Relaxed structures from a DFT study of interstitial C near the interface of Al2O3 on 4H-SiC(0001)

They can include metastable forms and reference structures, such as a clean host or a free molecule. Learned potentials proposed many of the starting structures, and made any amorphous part.

A periodic cell (Al50C76H4O81Si75, charge -2), relaxed in r2SCAN:
286
Lattice="11.0974 0 0 -0.4268 11.0892 0 0.2194 0.2714 24.2736" pbc="T T T"
C 8.163 0.773 0.115
C 10.316 3.054 0.206
C 7.303 3.725 0.203
C 4.268 4.414 0.171
C 6.471 6.632 0.217
C 0.422 8.181 0.208
C 5.571 9.605 0.173
C 0.042 0.065 0.287
C 5.162 1.491 0.309
C 3.414 7.494 0.263
C 8.664 8.889 0.255
C 2.571 10.455 0.268
C 2.201 2.311 0.369
C 1.28 5.209 0.371
C 9.446 5.954 0.42
Si 6.474 0.24 0.794
Si 8.595 2.496 0.777
Si 5.597 3.245 0.829
Si 4.725 6.165 0.752
Si 6.877 8.376 0.779
Si 8.985 10.659 0.847
Si 0.446 1.814 0.874
Si 7.718 5.424 0.891
Si 1.69 6.99 0.856
Si 3.908 9.186 0.886
Si 0.86 9.872 0.873
Si 3.477 1.047 0.97
Si 2.626 4.028 0.996
Si 10.692 4.712 1.037
Si 9.9 7.673 0.981
C 6.46 0.27 2.717
C 8.593 2.495 2.716
C 5.595 3.241 2.74
C 4.726 6.199 2.696
C 6.898 8.412 2.703
C 9.014 10.641 2.748
C 3.464 1.031 2.817
C 0.483 1.776 2.771
C 2.61 3.996 2.842
C 7.724 5.444 2.78
C 1.742 6.939 2.766
C 9.872 7.678 2.836
C 3.881 9.178 2.765
C 0.906 9.898 2.768
C 10.71 4.712 2.872
Si 5.177 7.92 3.347
Si 1.748 0.531 3.412
Si 9.862 1.276 3.389
Si 6.886 2.001 3.358
Si 3.906 2.761 3.429
Si 8.99 4.206 3.425
Si 6.01 4.968 3.378
Si 3.039 5.731 3.409
Si 8.152 7.176 3.399
Si 2.178 8.663 3.402
Si 10.291 9.413 3.41
Si 7.308 10.135 3.369
Si 4.335 10.883 3.404
Si 0.902 3.483 3.455
Si 0.053 6.448 3.453
C 1.756 0.527 5.301
C 9.869 1.273 5.29
C 6.882 2.001 5.267
C 3.9 2.748 5.31
C 0.91 3.48 5.33
C 9.006 4.215 5.312
C 6.018 4.966 5.277
C 3.041 5.712 5.302
C 0.054 6.441 5.328
C 8.156 7.18 5.289
C 5.175 7.918 5.256
C 2.184 8.656 5.293
C 10.294 9.409 5.295
C 7.308 10.133 5.269
C 4.323 10.878 5.29
Si 6.458 0.275 5.908
Si 3.468 1.019 5.928
Si 0.48 1.755 5.942
Si 8.58 2.492 5.928
Si 5.612 3.24 5.918
Si 2.62 3.981 5.94
Si 10.72 4.711 5.948
Si 7.727 5.456 5.919
Si 4.75 6.199 5.918
Si 1.761 6.934 5.942
Si 9.864 7.681 5.924
Si 6.877 8.411 5.91
Si 3.896 9.147 5.912
Si 0.905 9.888 5.927
Si 9.01 10.635 5.917
C 6.451 0.267 7.786
C 3.469 1.016 7.807
C 0.488 1.752 7.824
C 8.58 2.49 7.814
C 5.618 3.241 7.8
C 2.623 3.972 7.82
C 10.726 4.708 7.828
C 7.742 5.459 7.796
C 4.755 6.193 7.801
C 1.761 6.921 7.821
C 9.868 7.681 7.797
C 6.877 8.408 7.791
C 3.893 9.142 7.796
C 0.909 9.876 7.803
C 9.012 10.634 7.797
Si 8.142 0.759 8.442
Si 5.187 1.509 8.431
Si 4.333 4.465 8.446
Si 9.446 5.962 8.443
Si 6.465 6.681 8.448
Si 3.47 7.417 8.445
Si 8.582 8.907 8.438
Si 5.599 9.631 8.446
Si 2.613 10.377 8.442
Si 10.73 11.107 8.441
Si 2.202 2.249 8.472
Si 10.29 2.974 8.454
Si 7.32 3.749 8.458
Si 1.344 5.192 8.471
Si 0.478 8.151 8.455
C 8.119 0.75 10.328
C 5.193 1.517 10.293
C 10.279 2.964 10.337
C 4.34 4.457 10.331
C 9.466 5.981 10.306
C 6.475 6.675 10.327
C 3.461 7.4 10.33
C 0.486 8.136 10.346
C 8.576 8.916 10.311
C 5.584 9.612 10.333
C 2.611 10.374 10.322
C 10.735 11.092 10.317
C 2.215 2.249 10.384
C 7.331 3.772 10.364
C 1.353 5.171 10.37
Si 0.487 1.733 10.94
Si 8.552 2.471 10.91
Si 5.628 3.234 10.93
Si 10.709 4.714 10.939
Si 4.773 6.187 10.939
Si 3.876 9.119 10.935
Si 9.002 10.638 10.911
Si 6.4 0.241 10.998
Si 3.508 1.002 10.964
Si 2.656 3.97 11.013
Si 7.796 5.519 11.026
Si 1.761 6.892 10.973
Si 9.86 7.704 10.971
Si 6.872 8.397 10.986
Si 0.914 9.858 10.963
H 0.518 1.673 12.418
H 4.756 6.183 12.426
O 8.415 2.385 12.55
O 10.636 4.746 12.521
O 9.082 10.738 12.539
O 6.164 0.172 12.604
O 3.67 0.964 12.583
O 5.648 3.21 12.581
O 8.022 5.716 12.65
O 1.846 6.868 12.629
O 9.734 7.901 12.617
O 6.899 8.264 12.582
O 3.74 9.156 12.579
O 0.886 9.674 12.603
O 2.852 4.04 12.682
Al 4.187 10.742 13.452
Al 8.088 7.419 13.573
Al 9.455 4.287 13.722
Al 2.046 8.475 13.688
Al 10.09 9.456 13.703
Al 9.569 1.104 13.769
Al 7.055 2.524 13.835
Al 4.198 3.027 13.781
Al 2.559 5.452 13.969
O 10.295 2.719 14.107
O 10.328 11.091 14.516
O 8.007 1.094 14.649
O 7.875 3.92 14.592
O 8.659 8.881 14.616
O 2.764 9.985 14.614
O 5.6 2.357 14.801
O 4.023 4.603 14.774
O 2.837 7.115 14.75
O 0.458 8.844 14.803
O 3.38 1.858 14.922
Al 0.981 10.867 14.895
O 1.253 4.651 14.977
O 9.798 5.46 15.043
C 1.968 1.565 15.054
Al 0.662 2.874 15.082
O 7.525 6.856 15.246
O 5.065 10.689 15.174
Al 7.084 0.216 15.809
Al 7.92 5.218 15.794
Al 0.147 5.567 16.023
Al 4.695 1.466 16.092
Al 3.794 9.722 16.127
Al 8.084 8.415 16.224
Al 4.511 4.491 16.456
Al 2.849 7.232 16.505
O 10.728 2.485 16.633
O 0.984 6.953 16.679
Al 0.336 8.643 16.668
O 0.463 10.541 16.711
O 6.316 4.501 16.801
O 4.552 8.082 16.796
O 2.327 8.929 16.949
O 7.327 10.051 16.875
O 6.355 1.359 16.998
O 3.433 11.216 17.12
O 4.23 2.89 17.224
O 9.64 8.401 17.192
O 8.948 5.181 17.319
O 3.287 5.618 17.304
Al 0.225 0.999 17.373
Al 6.753 2.962 17.704
O 0.362 4.737 17.656
O 7.264 7.492 17.729
Al 9.978 3.652 17.797
Al 1.866 10.5 17.897
O 8.443 2.734 18.146
Al 5.608 7.832 18.2
Al 8.686 6.601 18.346
O 1.751 1.163 18.395
Al 1.905 5.181 18.412
O 10.074 0.23 18.503
Al 3.28 2.102 18.471
O 0.546 9.046 18.67
Al 7.088 10.385 18.663
O 5.518 9.528 18.894
Al 9.882 9.147 19.004
O 2.398 3.563 19.169
O 10.549 2.749 19.305
Al 9.138 1.537 19.38
O 6.13 3.501 19.392
O 2.62 10.07 19.429
O 4.56 1.222 19.516
O 5.359 6.49 19.508
O 9.813 7.32 19.487
O 7.348 0.853 19.597
O 8.162 9.37 19.607
O 8.147 5.571 19.74
O 1.693 6.44 19.7
Al 4.263 10.517 19.653
Al 1.765 8.417 19.832
Al 6.493 5.151 19.912
Al 1.021 2.818 20.034
Al 5.909 2.066 20.446
O 3.392 8.154 20.568
Al 9.42 6.299 20.922
O 1.497 1.377 21.044
Al 4.419 6.902 21.034
O 10.195 9.731 20.954
O 9.602 1.183 21.207
O 0.729 4.153 21.183
Al 1.502 5.8 21.419
Al 8.507 9.202 21.395
O 4.508 10.338 21.43
Al 11.139 0.296 21.479
O 1.359 9.033 21.537
O 4.431 2.573 21.632
O 3.427 5.488 21.61
O 8.271 7.414 21.723
O 7.188 2.349 21.811
O 6.464 5.164 21.769
O 11.006 6.816 21.761
O 5.714 7.883 21.856
O 9.254 4.681 22.007
Al 3.019 9.342 22.008
O 7.264 10.36 21.985
Al 2.985 1.45 22.087
Al 8.245 0.951 22.361
Al 7.656 3.962 22.503
Al -0.018 8.505 22.529
Al 5.741 9.603 22.471
Al 3.927 4.066 22.605
Al 6.873 6.79 22.558
Al 10.857 4.168 22.697
O 2.739 10.964 23.018
O 0.372 0.332 23.139
O 3.51 8.056 23.114
O 9.365 9.139 23.119
O 2.594 2.807 23.174
O 1.233 5.233 23.219
H 5.352 1.756 23.489
H 9.724 6.267 23.607

A periodic cell (Al50C76H4O81Si75, charge -1, net moment 1 μB), relaxed in r2SCAN:
286
Lattice="11.0974 0 0 -0.4268 11.0892 0 0.2194 0.2714 24.2736" pbc="T T T"
C 8.165 0.781 0.117
C 10.312 3.063 0.219
C 7.299 3.729 0.211
C 4.267 4.421 0.172
C 6.471 6.639 0.216
C 0.419 8.187 0.211
C 5.572 9.613 0.165
C 0.041 0.074 0.287
C 5.161 1.499 0.309
C 3.416 7.503 0.253
C 8.662 8.895 0.26
C 2.571 10.461 0.26
C 2.198 2.319 0.37
C 1.279 5.217 0.373
C 9.445 5.961 0.426
Si 6.472 0.247 0.795
Si 8.593 2.503 0.788
Si 5.594 3.252 0.837
Si 4.725 6.175 0.753
Si 6.876 8.385 0.78
Si 0.444 1.823 0.881
Si 7.716 5.432 0.897
Si 1.692 7 0.855
Si 3.909 9.194 0.881
Si 0.859 9.88 0.871
Si 8.985 10.667 0.852
Si 3.476 1.054 0.969
Si 2.624 4.036 0.998
Si 10.692 4.722 1.049
Si 9.899 7.681 0.99
C 6.461 0.28 2.718
C 8.592 2.505 2.723
C 5.593 3.251 2.744
C 4.726 6.209 2.696
C 6.898 8.423 2.704
C 3.463 1.041 2.816
C 0.483 1.787 2.776
C 2.609 4.007 2.844
C 7.723 5.454 2.784
C 1.744 6.95 2.765
C 9.872 7.689 2.841
C 3.881 9.189 2.761
C 0.905 9.91 2.766
C 9.014 10.652 2.752
C 10.709 4.724 2.879
Si 5.178 7.932 3.348
Si 1.749 0.542 3.415
Si 9.862 1.287 3.395
Si 6.885 2.011 3.363
Si 3.905 2.771 3.431
Si 8.988 4.218 3.431
Si 6.01 4.978 3.382
Si 3.04 5.742 3.41
Si 8.151 7.187 3.403
Si 2.179 8.676 3.401
Si 10.291 9.425 3.413
Si 7.308 10.146 3.374
Si 4.336 10.894 3.405
Si 0.903 3.494 3.461
Si 0.053 6.461 3.456
C 1.758 0.541 5.305
C 9.87 1.287 5.298
C 6.882 2.013 5.272
C 3.9 2.76 5.313
C 0.91 3.494 5.335
C 9.004 4.228 5.316
C 6.019 4.978 5.28
C 3.043 5.725 5.303
C 0.054 6.456 5.331
C 8.155 7.193 5.295
C 5.177 7.932 5.258
C 2.186 8.672 5.293
C 10.295 9.424 5.3
C 7.309 10.147 5.276
C 4.325 10.892 5.294
Si 6.46 0.289 5.916
Si 3.469 1.033 5.932
Si 0.482 1.769 5.948
Si 8.579 2.506 5.934
Si 5.613 3.251 5.921
Si 2.62 3.994 5.942
Si 10.717 4.726 5.948
Si 7.727 5.469 5.924
Si 4.753 6.214 5.917
Si 1.763 6.949 5.939
Si 9.864 7.696 5.928
Si 6.879 8.426 5.916
Si 3.9 9.162 5.912
Si 0.906 9.903 5.928
Si 9.012 10.65 5.924
C 6.455 0.284 7.801
C 3.472 1.031 7.814
C 0.492 1.768 7.834
C 8.579 2.506 7.822
C 5.619 3.253 7.805
C 2.624 3.988 7.824
C 10.722 4.724 7.826
C 7.742 5.474 7.804
C 4.761 6.211 7.801
C 1.763 6.939 7.816
C 9.869 7.698 7.803
C 6.883 8.425 7.802
C 3.899 9.158 7.799
C 0.911 9.893 7.806
C 9.016 10.652 7.809
Si 5.185 1.525 8.443
Si 4.339 4.484 8.438
Si 9.445 5.979 8.446
Si 3.473 7.431 8.438
Si 0.48 8.168 8.45
Si 8.587 8.928 8.449
Si 2.616 10.391 8.44
Si 10.734 11.124 8.449
Si 8.149 0.777 8.455
Si 2.207 2.265 8.479
Si 10.289 2.992 8.454
Si 7.317 3.765 8.464
Si 1.338 5.213 8.459
Si 6.47 6.699 8.455
Si 5.605 9.648 8.453
C 5.188 1.531 10.315
C 10.275 2.982 10.334
C 4.345 4.482 10.317
C 9.464 6.001 10.314
C 6.484 6.697 10.341
C 3.466 7.414 10.322
C 0.49 8.156 10.341
C 8.588 8.941 10.331
C 5.596 9.633 10.348
C 2.618 10.382 10.321
C 10.745 11.113 10.335
C 8.13 0.771 10.352
C 2.225 2.271 10.406
C 7.323 3.79 10.375
C 1.338 5.2 10.352
Si 0.489 1.764 10.934
Si 8.549 2.499 10.924
Si 5.615 3.255 10.942
Si 10.704 4.729 10.942
Si 4.778 6.206 10.938
Si 3.886 9.127 10.924
Si 9.016 10.662 10.941
Si 6.412 0.267 11.001
Si 3.507 0.998 10.99
Si 2.652 4.024 10.974
Si 7.799 5.532 11.035
Si 1.763 6.913 10.954
Si 9.871 7.722 10.973
Si 6.887 8.416 11
Si 0.927 9.87 10.957
H 0.486 1.727 12.409
H 4.764 6.209 12.424
O 10.601 4.715 12.524
O 6.204 0.231 12.62
O 3.639 0.862 12.615
O 8.4 2.453 12.575
O 5.587 3.23 12.598
O 2.839 4.205 12.618
O 1.847 6.899 12.616
O 9.773 7.924 12.628
O 6.941 8.287 12.6
O 3.777 9.138 12.573
O 0.916 9.669 12.606
O 9.123 10.774 12.584
O 8.048 5.699 12.672
Al 4.258 10.706 13.447
Al 9.317 4.263 13.649
Al 8.153 7.472 13.582
Al 4.026 3.126 13.748
Al 2.094 8.462 13.655
Al 10.198 9.514 13.688
Al 9.599 1.136 13.791
Al 6.902 2.462 13.823
Al 2.551 5.525 13.93
O 10.262 2.755 14.151
O 11.046 0.161 14.402
C 2.449 2.281 14.646
O 7.737 3.873 14.603
O 8.751 8.956 14.633
O 2.809 9.892 14.625
O 7.995 1.088 14.653
O 5.294 2.163 14.705
O 4.041 4.701 14.751
O 2.833 7.141 14.753
O 0.499 8.901 14.834
O 1.204 4.755 14.915
Al 1.174 10.797 14.949
Al 0.687 2.977 14.986
O 9.714 5.4 15.025
O 7.575 6.906 15.246
O 5.1 10.58 15.165
O 2.826 1.085 15.324
Al 7.072 0.197 15.813
Al 7.89 5.217 15.758
Al 0.081 5.601 15.977
Al 4.573 1.333 16.127
Al 3.867 9.593 16.142
Al 8.134 8.447 16.227
Al 4.454 4.457 16.433
Al 2.818 7.183 16.507
O 10.974 2.417 16.599
O 0.94 6.955 16.666
Al 0.362 8.664 16.689
O 0.583 10.649 16.693
O 6.25 4.46 16.799
O 4.557 7.987 16.813
O 6.307 1.392 16.926
O 7.333 10.057 16.892
O 2.333 8.884 16.972
O 4.074 2.822 17.133
O 9.678 8.497 17.181
O 3.596 11.021 17.239
O 8.903 5.114 17.305
O 3.232 5.576 17.302
Al 0.246 0.979 17.541
O 0.327 4.736 17.607
Al 6.793 2.944 17.668
Al 10.024 3.588 17.713
O 7.291 7.475 17.735
Al 1.945 10.47 17.929
O 8.501 2.646 18.05
Al 5.624 7.779 18.215
O 1.857 1.154 18.361
Al 1.849 5.189 18.406
Al 8.648 6.51 18.364
O 9.67 11.258 18.541
Al 3.296 2.174 18.56
O 0.555 9.062 18.658
Al 7.083 10.33 18.681
O 5.521 9.477 18.901
Al 9.879 9.111 18.999
O 10.61 2.653 19.212
O 2.365 3.593 19.206
Al 9.133 1.49 19.372
O 6.156 3.465 19.363
O 9.805 7.27 19.446
O 4.571 1.238 19.512
O 5.359 6.454 19.515
O 2.6 10.079 19.505
O 7.357 0.83 19.557
O 8.168 9.338 19.618
Al 4.264 10.517 19.604
O 1.65 6.437 19.697
O 8.137 5.515 19.76
Al 1.751 8.402 19.845
Al 6.477 5.115 19.93
Al 1 2.843 20.086
Al 5.915 2.056 20.453
O 3.385 8.125 20.548
Al 9.416 6.286 20.925
O 1.498 1.379 21.032
Al 4.417 6.892 21.047
O 10.2 9.719 20.954
O 9.606 1.187 21.19
O 0.665 4.17 21.188
Al 1.486 5.805 21.428
Al 8.511 9.194 21.409
O 4.519 10.337 21.397
Al 11.138 0.284 21.481
O 1.358 9.004 21.548
O 4.424 2.577 21.621
O 3.409 5.479 21.605
O 8.27 7.403 21.713
O 7.193 2.341 21.8
O 6.443 5.149 21.777
O 10.99 6.816 21.758
O 5.72 7.881 21.843
O 9.234 4.682 22.019
Al 3.028 9.343 21.979
O 7.269 10.366 21.975
Al 2.983 1.448 22.097
Al 8.255 0.95 22.371
Al 7.643 3.956 22.518
Al -0.019 8.495 22.544
Al 5.739 9.607 22.461
Al 3.924 4.069 22.613
Al 6.871 6.787 22.56
Al 10.832 4.192 22.728
O 2.745 10.961 23.006
O 0.368 0.363 23.137
O 3.522 8.062 23.098
O 9.363 9.14 23.12
O 2.59 2.811 23.17
O 1.224 5.24 23.22
H 5.355 1.765 23.489
H 9.719 6.28 23.612

A periodic cell (Al50C76H4O81Si75, charge -1, net moment 1 μB), relaxed in r2SCAN:
286
Lattice="11.0974 0 0 -0.4268 11.0892 0 0.2194 0.2714 24.2736" pbc="T T T"
C 8.164 0.778 0.12
C 10.311 3.059 0.212
C 7.299 3.729 0.21
C 4.266 4.42 0.172
C 6.469 6.637 0.216
C 0.419 8.185 0.21
C 5.571 9.61 0.17
C 0.041 0.071 0.289
C 5.16 1.496 0.309
C 3.412 7.497 0.258
C 8.663 8.894 0.254
C 2.57 10.459 0.268
C 2.197 2.317 0.369
C 1.277 5.214 0.37
C 9.444 5.959 0.422
Si 6.471 0.245 0.796
Si 8.591 2.501 0.786
Si 5.593 3.25 0.835
Si 4.723 6.171 0.754
Si 6.876 8.382 0.78
Si 0.443 1.82 0.878
Si 7.714 5.43 0.896
Si 1.689 6.995 0.857
Si 3.907 9.189 0.884
Si 0.858 9.877 0.875
Si 8.984 10.663 0.851
Si 3.475 1.052 0.971
Si 2.623 4.033 0.997
Si 10.689 4.718 1.043
Si 9.897 7.678 0.985
C 6.457 0.275 2.718
C 8.589 2.5 2.721
C 5.59 3.247 2.743
C 4.722 6.204 2.696
C 6.894 8.417 2.704
C 3.46 1.037 2.817
C 0.479 1.783 2.773
C 2.606 4.002 2.843
C 7.72 5.45 2.783
C 1.739 6.944 2.766
C 9.868 7.684 2.838
C 3.877 9.183 2.763
C 0.901 9.904 2.768
C 9.01 10.647 2.75
C 10.706 4.718 2.875
Si 5.173 7.926 3.348
Si 1.744 0.537 3.413
Si 9.858 1.281 3.392
Si 6.881 2.006 3.361
Si 3.902 2.766 3.43
Si 8.985 4.213 3.428
Si 6.006 4.974 3.381
Si 3.035 5.737 3.41
Si 8.147 7.182 3.402
Si 2.175 8.669 3.401
Si 10.286 9.419 3.412
Si 7.304 10.14 3.372
Si 4.331 10.889 3.405
Si 0.899 3.489 3.458
Si 0.049 6.455 3.455
C 1.751 0.533 5.302
C 9.864 1.279 5.293
C 6.876 2.006 5.27
C 3.895 2.754 5.312
C 0.905 3.487 5.332
C 9 4.221 5.314
C 6.013 4.972 5.28
C 3.036 5.719 5.303
C 0.049 6.448 5.33
C 8.15 7.187 5.293
C 5.17 7.924 5.257
C 2.179 8.664 5.293
C 10.288 9.415 5.296
C 7.302 10.139 5.272
C 4.317 10.884 5.292
Si 6.451 0.281 5.911
Si 3.462 1.026 5.929
Si 0.475 1.761 5.942
Si 8.574 2.499 5.928
Si 5.607 3.245 5.919
Si 2.615 3.987 5.939
Si 10.713 4.718 5.947
Si 7.721 5.462 5.921
Si 4.745 6.206 5.919
Si 1.756 6.942 5.942
Si 9.859 7.687 5.926
Si 6.87 8.418 5.913
Si 3.892 9.153 5.911
Si 0.899 9.894 5.925
Si 9.005 10.641 5.918
C 6.442 0.273 7.794
C 3.462 1.022 7.811
C 0.483 1.759 7.827
C 8.573 2.497 7.815
C 5.612 3.246 7.803
C 2.618 3.98 7.821
C 10.719 4.715 7.828
C 7.736 5.465 7.8
C 4.75 6.202 7.804
C 1.756 6.93 7.822
C 9.862 7.687 7.801
C 6.869 8.415 7.798
C 3.888 9.148 7.798
C 0.9 9.882 7.802
C 9.004 10.64 7.8
Si 8.134 0.767 8.442
Si 5.177 1.517 8.436
Si 10.283 2.982 8.449
Si 4.33 4.474 8.442
Si 9.44 5.968 8.443
Si 3.465 7.425 8.446
Si 8.574 8.913 8.438
Si 2.604 10.379 8.437
Si 10.723 11.113 8.437
Si 2.197 2.259 8.471
Si 7.313 3.755 8.459
Si 1.337 5.203 8.464
Si 6.46 6.688 8.451
Si 0.471 8.159 8.454
Si 5.59 9.638 8.454
C 8.109 0.759 10.331
C 5.177 1.525 10.303
C 10.271 2.972 10.334
C 4.339 4.468 10.327
C 9.461 5.985 10.312
C 6.473 6.681 10.333
C 3.455 7.408 10.336
C 8.568 8.92 10.314
C 2.599 10.371 10.314
C 10.726 11.101 10.318
C 2.21 2.265 10.392
C 7.324 3.776 10.37
C 1.344 5.186 10.361
C 0.478 8.147 10.352
C 5.573 9.621 10.353
Si 0.48 1.745 10.919
Si 8.546 2.478 10.909
Si 5.618 3.242 10.934
Si 10.709 4.72 10.934
Si 4.771 6.196 10.939
Si 3.862 9.125 10.948
Si 8.989 10.643 10.901
Si 6.39 0.257 11.002
Si 3.489 0.995 10.959
Si 2.653 4.002 11.001
Si 7.794 5.52 11.03
Si 1.753 6.902 10.968
Si 9.853 7.709 10.968
Si 6.865 8.401 10.992
Si 0.906 9.869 10.959
H 0.481 1.678 12.392
H 4.757 6.197 12.426
O 10.652 4.727 12.521
O 9.055 10.734 12.534
O 6.156 0.22 12.613
O 3.595 0.871 12.571
O 8.422 2.395 12.56
O 5.64 3.232 12.59
O 1.836 6.889 12.632
O 9.732 7.904 12.623
O 6.895 8.256 12.59
O 3.712 9.156 12.606
O 0.877 9.695 12.614
O 2.857 4.15 12.662
O 8.041 5.7 12.661
Al 4.189 10.765 13.454
Al 8.092 7.422 13.573
Al 9.535 1.099 13.738
Al 9.436 4.275 13.692
Al 2.064 8.503 13.656
Al 10.066 9.464 13.68
Al 7.017 2.519 13.841
Al 4.193 3.182 13.806
Al 2.59 5.514 13.943
O 10.319 2.695 14.096
O 10.368 11.122 14.451
O 7.883 3.896 14.6
O 8.647 8.909 14.612
O 2.701 10.062 14.631
O 7.991 1.09 14.651
O 2.822 7.167 14.75
O 1.791 1.489 14.78
O 5.554 2.4 14.828
O 4.097 4.761 14.775
O 0.445 8.888 14.827
C 3.146 1.929 14.903
Al 0.96 10.787 14.87
Al 0.666 2.853 15.031
O 1.32 4.562 14.985
O 9.848 5.385 15.051
O 5.084 10.608 15.137
O 7.594 6.843 15.254
Al 7.066 0.19 15.801
Al 7.945 5.194 15.801
Al 0.196 5.531 16.013
Al 4.639 1.468 16.104
Al 3.817 9.701 16.117
Al 8.111 8.423 16.228
Al 4.55 4.515 16.46
Al 2.86 7.229 16.508
O 10.957 2.438 16.613
O 0.99 6.942 16.659
Al 0.363 8.647 16.686
O 0.574 10.698 16.675
O 6.357 4.499 16.811
O 4.553 8.065 16.805
O 2.321 8.928 16.936
O 7.327 10.045 16.882
O 6.348 1.351 16.977
O 9.671 8.475 17.173
O 3.527 11.141 17.173
O 4.258 2.927 17.271
O 8.985 5.146 17.325
O 3.295 5.623 17.315
Al 0.237 1.002 17.565
Al 6.788 2.937 17.69
O 0.405 4.715 17.653
O 7.285 7.476 17.727
Al 10.043 3.621 17.755
Al 1.944 10.518 17.892
O 8.513 2.682 18.083
Al 5.622 7.815 18.206
O 1.862 1.207 18.357
Al 1.927 5.199 18.435
Al 8.677 6.552 18.359
O 9.664 11.259 18.547
Al 3.352 2.176 18.564
O 0.551 9.074 18.636
Al 7.08 10.362 18.666
O 5.519 9.507 18.905
Al 9.876 9.143 18.996
O 10.643 2.633 19.21
O 2.423 3.6 19.231
Al 9.137 1.503 19.387
O 6.18 3.48 19.388
O 4.593 1.223 19.538
O 5.363 6.479 19.511
O 9.816 7.305 19.462
O 2.607 10.09 19.457
O 7.372 0.848 19.576
O 8.157 9.353 19.607
Al 4.265 10.509 19.649
O 8.15 5.547 19.75
O 1.678 6.457 19.704
Al 1.756 8.433 19.834
Al 6.492 5.139 19.924
Al 1.04 2.841 20.073
Al 5.932 2.066 20.465
O 3.39 8.159 20.555
Al 9.42 6.303 20.925
O 10.194 9.739 20.94
O 1.513 1.377 21.035
Al 4.415 6.909 21.041
O 9.615 1.204 21.2
O 0.677 4.172 21.174
Al 1.49 5.813 21.429
Al 8.509 9.203 21.397
O 4.511 10.341 21.428
Al 11.145 0.294 21.482
O 1.354 9.036 21.539
O 4.432 2.583 21.629
O 3.415 5.492 21.605
O 8.268 7.415 21.714
O 7.2 2.347 21.814
O 6.455 5.162 21.773
O 10.999 6.826 21.759
O 5.716 7.89 21.852
O 9.242 4.689 22.012
Al 3.02 9.344 22.007
O 7.27 10.373 21.976
Al 2.995 1.451 22.102
Al 8.261 0.955 22.376
Al 7.65 3.966 22.516
Al -0.016 8.505 22.543
Al 5.746 9.611 22.471
Al 3.925 4.076 22.612
Al 6.871 6.794 22.56
Al 10.839 4.184 22.715
O 2.737 10.964 23.017
O 0.368 0.352 23.139
O 3.504 8.049 23.104
O 9.366 9.145 23.114
O 2.589 2.814 23.17
O 1.225 5.237 23.215
H 5.354 1.763 23.489
H 9.717 6.275 23.609
